Compound  System  Functional  Remark  Result
bare Cu(111) surface  one impact of a neutral 25 eV Cl atom, incident perpendicular to a 0 K slab, targeted 0.1 Å from the uppermost Cu atom, undeflected path passing 0.10 Å from a top Cu atom and 1.36 Å from one 2.1 Å below the top, depths positive below and negative above the uppermost host atom  r²SCAN molecular dynamics  one trajectory, not a mean  projectile depth at 0.7 fs -3.26 Å; projectile depth at 5.9 fs -2.63 Å; projectile depth at 11 fs -2.00 Å; projectile depth at 16.5 fs -1.38 Å; projectile depth at 18.7 fs -1.23 Å; projectile depth at 32.6 fs -1.59 Å
rearranged form of amorphous Si3N4 with NH2 and NH  one impact of a neutral 50 eV Ar atom, incident at 55° from the normal, on a line that passes 1.34 Å from H 2.4 Å below the top and 1.36 Å from N 3.0 Å below the top, slab at 0 K, depths below the host's highest atom, negative above it  r²SCAN molecular dynamics  one trajectory, not a mean; a learned potential made the glass  projectile depth at 26.6 fs 1.47 Å; projectile depth at 31.4 fs 1.68 Å; projectile depth at 43.6 fs 1.95 Å; projectile depth at 48.8 fs 1.90 Å; projectile depth at 83.6 fs 1.07 Å; projectile depth at 117.3 fs -0.04 Å
α-quartz SiO2(0001) with 9.7 geminal silanols per nm² and an OH-for-Cl exchange density of 6.3 nm⁻²  one impact of a neutral 25 eV Ar atom, normally incident, aimed 1.52 Å from Cl at height 0.7 Å and 1.33 Å from O at depth 2.2 Å, substrate temperature 0 K, depths relative to the highest substrate atom, negative above it  r²SCAN molecular dynamics  one trajectory, not a mean  projectile depth at 1.2 fs -4.05 Å; projectile depth at 7.1 fs -3.40 Å; projectile depth at 13 fs -2.75 Å; projectile depth at 19 fs -2.12 Å; projectile depth at 25.2 fs -1.51 Å; projectile depth at 32.1 fs -0.94 Å
clean Si(100) surface with the p(2×2) buckled-dimer reconstruction  one impact of a neutral 25 eV Xe atom, incident perpendicular to a 0 K slab, targeted 0.1 Å from the uppermost Si atom, undeflected path passing 0.10 Å from a top Si atom and 1.82 Å from one 1.4 Å below the top, depths positive below and negative above the uppermost host atom  r²SCAN molecular dynamics  the slab is thin for this impact; one trajectory, not a mean  projectile depth at 59.4 fs -0.97 Å; projectile depth at 75.9 fs -0.35 Å; projectile depth at 153.5 fs 1.61 Å; projectile depth at 278.4 fs 1.74 Å; projectile depth at 422.4 fs -0.76 Å; projectile depth at 509.4 fs -2.65 Å
Mo(110) covered by a half-monolayer O adlayer in threefold hollows, (2×1) periodicity  one impact of a neutral 25 eV Kr atom, θ_i = 0°, aimed at a spot 0.1 Å from the highest-lying Mo atom, trajectory line 1.77 Å from O lying 1.1 Å above the top and 1.78 Å from O lying 1.1 Å above the top, T = 0 K, depth counted down from the host's highest atom, negative above it  r²SCAN molecular dynamics  one trajectory, not a mean  projectile depth at 1.3 fs -4.32 Å; projectile depth at 9.8 fs -3.67 Å; projectile depth at 18.4 fs -3.02 Å; projectile depth at 27.3 fs -2.37 Å; projectile depth at 37.4 fs -1.75 Å; projectile depth at 40 fs -1.64 Å
bare (-111)-oriented monoclinic HfO2 surface  one impact of a neutral 25 eV Br atom, incidence ⊥ surface, O 0.80 Å off the incident axis at depth 1.2 Å, Hf 1.59 Å off it at depth 1.2 Å, slab T = 0 K, depth from the top host atom (+ below, − above)  r²SCAN molecular dynamics  one trajectory, not a mean  projectile depth at 1.2 fs -3.11 Å; projectile depth at 9.2 fs -2.48 Å; projectile depth at 17.3 fs -1.85 Å; projectile depth at 25.3 fs -1.22 Å; projectile depth at 33.5 fs -0.59 Å; projectile depth at 43.7 fs 0.07 Å